Simulation summary

DFT-PBEsol predicts that IrRh3 (space group Pm-3m) has a mean density of states in a window of roughly ±0.2 eV centred on EF of 1.229 states/eV per atom and a Fermi-surface average of vF of 5.208 10⁵ m/s.

rVV10 gives Nb2WS4Se2 (space group Cm) a mean density of states in a window of roughly ±0.2 eV centred on EF of 0.693 states/eV per atom, an isotropic shear modulus μ (Hill approximation) of 28.75 GPa, a polycrystalline Young's modulus (Hill) of 72.79 GPa and a polycrystalline Poisson's ratio ν (Hill average) of 0.266.

r²SCAN+SOC predicts that the (010) monoclinic RuBiAs surface (space group P21/c) (6.4 Å film) has a mean density of states in a window of roughly ±0.2 eV centred on EF of 0.567 states/eV per atom.

DFT-PBEsol predicts that the (11-20) trigonal Ti6NO2 surface (space group P-31m) (5.1 Å film) has a mean density of states in a window of roughly ±0.2 eV centred on EF of 1.532 states/eV per atom.

mBEEF gives HfTi2N (space group Cmmm) a mean density of states in a window of roughly ±0.2 eV centred on EF of 0.406 states/eV per atom and a Fermi-surface average of vF of 3.761 10⁵ m/s.

DFT-PBEsol predicts that a (110) film of HfPt2Au (about 12 Å thick, with Pd for the outermost Au) has a mean density of states in a window of roughly ±0.2 eV centred on EF of 0.342 states/eV per atom.

r²SCAN+SOC gives the (010) orthorhombic Hf5Ga surface (space group Cmmm) (19.6 Å film) a mean density of states in a window of roughly ±0.2 eV centred on EF of 1.244 states/eV per atom.

DFT-PBEsol predicts that the (110) surface of MgTaRh2 (space group P4/mmm) (6.4 Å film) has a mean density of states in a window of roughly ±0.2 eV centred on EF of 0.822 states/eV per atom.

DFT-PBEsol predicts that the (10-10) hexagonal WNi2 surface (space group P6/mmm) (10.5 Å film) has a mean density of states in a window of roughly ±0.2 eV centred on EF of 0.935 states/eV per atom.

DFT-HSE06 gives a (010) film of Ru2Si (about 8 Å thick, with Co for the outermost Ru) a mean density of states in a window of roughly ±0.2 eV centred on EF of 0.282 states/eV per atom, a spin polarization ratio near the Fermi energy of 12.30 % and a highest spin moment of any atom of 1.877 Bohr magnetons.

DFT-PBEsol gives the (110) tetragonal TiPtAu surface (space group I4mm) (11.8 Å film) a mean density of states in a window of roughly ±0.2 eV centred on EF of 0.556 states/eV per atom.

optB88-vdW predicts that the (100) monoclinic Mg2Zn3Al2 surface (space group C2/m) (9.1 Å film) has a mean density of states in a window of roughly ±0.2 eV centred on EF of 0.298 states/eV per atom.

DFT (LDA) gives the (11-20) hexagonal V4ZnAlC2 surface (space group P-6m2) (5.8 Å film) a mean density of states in a window of roughly ±0.2 eV centred on EF of 0.884 states/eV per atom.

DFT-PBEsol predicts that the (110) surface of Hf2MnRh (space group Fm-3m) (9.0 Å film) has a mean density of states in a window of roughly ±0.2 eV centred on EF of 0.814 states/eV per atom, a spin polarization ratio near the Fermi energy of -46.30 % and a highest spin moment of any atom of 2.378 Bohr magnetons.

r²SCAN+SOC gives tetragonal MgPd5Al4 (space group P4/mmm) a mean density of states in a window of roughly ±0.2 eV centred on EF of 0.338 states/eV per atom.

DFT-PBEsol gives a (11-20) film of PdSnSe2 (about 8 Å thick (on the ordered crystal's own axes), with Pb for the outermost Sn) a mean density of states in a window of roughly ±0.2 eV centred on EF of 0.633 states/eV per atom.

vdW-DF3-opt2 gives trigonal TiWN2 (space group P3m1) a mean density of states in a window of roughly ±0.2 eV centred on EF of 0.635 states/eV per atom.

BEEF-vdW gives the (001) orthorhombic V11Fe surface (space group Immm) (18.6 Å film) a mean density of states in a window of roughly ±0.2 eV centred on EF of 1.370 states/eV per atom.

DFT-HSE06 gives the (100) triclinic Sn2HgBi2 surface (space group P-1) (17.6 Å film) a mean density of states in a window of roughly ±0.2 eV centred on EF of 0.401 states/eV per atom.

MGGAC predicts that tetragonal Ta4Mn (space group I4/m) has a mean density of states in a window of roughly ±0.2 eV centred on EF of 0.741 states/eV per atom.

vdW-DF2 predicts that the (010) surface of Y3Zn2Si4 (space group C2/m) (8.1 Å film) has a mean density of states in a window of roughly ±0.2 eV centred on EF of 0.466 states/eV per atom.

r²SCAN+SOC predicts that the (100) tetragonal Ti5Au2Al surface (space group I4/mmm) (10.0 Å film) has a mean density of states in a window of roughly ±0.2 eV centred on EF of 1.101 states/eV per atom.

DFT (LDA) gives the (001) surface of ZrNi4P2 (space group P42/mnm) (5.3 Å film) a mean density of states in a window of roughly ±0.2 eV centred on EF of 0.838 states/eV per atom.

optB88-vdW predicts that hexagonal Pd6Ge2Sb (space group P-62m) has a mean density of states in a window of roughly ±0.2 eV centred on EF of 0.158 states/eV per atom.

r²SCAN+rVV10 predicts that the (100) monoclinic CrRu2 surface (space group C2/m) (9.3 Å film) has a mean density of states in a window of roughly ±0.2 eV centred on EF of 1.082 states/eV per atom.

DFT-PBEsol gives the (10-10) surface of CoAuCuSn3 (space group P-3m1) (7.0 Å film) a mean density of states in a window of roughly ±0.2 eV centred on EF of 0.672 states/eV per atom.

DFT-PBEsol predicts that hexagonal HfPo (space group P63/mmc) has a mean density of states in a window of roughly ±0.2 eV centred on EF of 0.328 states/eV per atom.

DFT-PBEsol gives the (10-10) surface of Ti3Rh4Au (space group R-3m) (3.8 Å film) a mean density of states in a window of roughly ±0.2 eV centred on EF of 0.786 states/eV per atom.

r²SCAN-L predicts that a (100)-oriented film of CaPt2Ga2 (about 8 Å thick (on the ordered crystal's own axes)) has a mean density of states in a window of roughly ±0.2 eV centred on EF of 0.429 states/eV per atom.

GAM gives the (110) surface of MgZrZn2 (space group Fm-3m) (20.7 Å film) a mean density of states in a window of roughly ±0.2 eV centred on EF of 0.429 states/eV per atom.

r²SCAN+SOC gives the (110) cubic ScZrZn2 surface (space group Fm-3m) (4.7 Å film) (remark: doubtful) a mean density of states in a window of roughly ±0.2 eV centred on EF of 1.286 states/eV per atom.

DFT-PBEsol predicts that a (110)-oriented film of Fe4IrAl5 (about 8 Å thick, with Ga for the outermost Al) has a mean density of states in a window of roughly ±0.2 eV centred on EF of 0.807 states/eV per atom, a spin polarization ratio near the Fermi energy of -50.67 % and a highest spin moment of any atom of 2.088 Bohr magnetons.